SevenNet-l3i5+D3(BJ) (machine-learned potential) predicts that Mo5S7SeTe2 (Cm) (remark: without LO-TO splitting) has a highest zone-center phonon frequency of 428 cm⁻¹. DFT (PBEsol) gives CaY2Se4 (Imma) (remark: without LO-TO splitting) a highest zone-center phonon frequency of 234 cm⁻¹. DFT (PBEsol) predicts that BaSr2Sc2O6 (I4/mmm) (remark: without LO-TO splitting) has a highest zone-center phonon frequency of 689 cm⁻¹. PET-OMat-S (machine-learned potential) predicts that Ti4TaCo5 (P4/mmm) (remark: without LO-TO splitting) has a highest zone-center phonon frequency of 303 cm⁻¹. DFT (r2SCAN) predicts that MgAg2GeO4 (I-4) (remark: without LO-TO splitting) has a highest zone-center phonon frequency of 770 cm⁻¹. PET-MAD-S 1.6 (machine-learned potential) gives Cs2BiF6 (P-3m1) (remark: without LO-TO splitting) a highest zone-center phonon frequency of 487 cm⁻¹. EAM (force field) predicts that TiCoNiCu (P4mm) (remark: without LO-TO splitting) has a highest zone-center phonon frequency of 269 cm⁻¹. PET-OMAD-S (machine-learned potential) predicts that Sn3Te2S2 (C2/m) (remark: without LO-TO splitting) has a highest zone-center phonon frequency of 240 cm⁻¹. MACE-MPA-0 (machine-learned potential) predicts that CaZnGe (P-6m2) (remark: without LO-TO splitting) has a highest zone-center phonon frequency of 210 cm⁻¹. SevenNet-0 (machine-learned potential) predicts that Hf3ZrN3 (R3m) (remark: without LO-TO splitting) has a highest zone-center phonon frequency of 481 cm⁻¹. DFT (PBEsol) gives Co2Ni (I41/amd) (remark: without LO-TO splitting) a highest zone-center phonon frequency of 283 cm⁻¹. PET-MAD-S 1.6 (machine-learned potential) gives HfMo2Ga2 (P4/mbm) (remark: without LO-TO splitting) a highest zone-center phonon frequency of 302 cm⁻¹. PET-OMAD-S (machine-learned potential) predicts that Zr6GeSb2 (P-62m) (remark: without LO-TO splitting) has a highest zone-center phonon frequency of 276 cm⁻¹. EAM (force field) gives WPd4Au (Pmmm) (remark: without LO-TO splitting) a highest zone-center phonon frequency of 186 cm⁻¹. DFT (PBEsol) predicts that BaMgPdAl (R3m) (remark: without LO-TO splitting) has a highest zone-center phonon frequency of 302 cm⁻¹. PET-OMat-S (machine-learned potential) predicts that Hf3Se (Cmcm) (remark: without LO-TO splitting) has a highest zone-center phonon frequency of 204 cm⁻¹.